| Compound | Space group | System | Method | Result |
|---|---|---|---|---|
| ordered Mg0.5Zn0.5Se | P-4m2 | Mg-site B, alloy with ordered site occupancies | r2SCAN+rVV10 | nearest-neighbour distance dNN of B (neighbour: Se), charge -1 2.15 Å; boron displacement from the lattice site in the -1 charge state 1.46 Å |
| rhombohedral bismuth selenide | - | Bi-site B | HSE06 | nearest-neighbour distance dNN of B (neighbour: Se), charge 0 1.96 Å; boron displacement from the lattice site in the 0 charge state 1.13 Å |